SiO$_2$ (silicon dioxide) (P2$_1$/c) (-2.4% biaxial strain in the (001) plane, other dimensions held) was studied in HISS, where its computed bandgap energy equals 8.72 eV. As measured, unstrained SiO2 (phase not stated) has a band gap of 9.0 eV (indirect).
ZrSb2 (I4/mcm) was studied in HSEsol, where its computed bandgap energy equals 0.00 eV.
Within MN15, ordered In$_{0.25}$Al$_{0.75}$P$_{0.75}$As$_{0.25}$ (Pmm2) is found to have a computed bandgap energy of 3.18 eV.
TeBr$_3$ (Cm) was studied in SCAN+rVV10, where its computed bandgap energy equals 2.26 eV.